Task: estimate the HSE06 on r2SCAN+rVV10 geometries result for a free-standing (001) film of 6 cation layers cut from tetragonal (P42/nmc) Hf0.5Zr0.5O2 (indexed on a 3.6 × 3.6 × 5.2 Å cell, Hf and Zr in alternate planes, with 1 × (O replaced by NH) on each face per 26 Å² cell) (remark: not checked against measurements; the bare film is only metastable; it may have no barrier to the lower form; only metastable).
Answer: reaction energy relative to the bare film per O replaced by NH, with NH3 consumed and H2O released (negative if favorable) 0.999 eV